S1 Se3 Zr2 [P-3m1, #164]; rVV10; lowest optical phonon frequency at Γ (imaginary shown as negative): 61.27 cm-1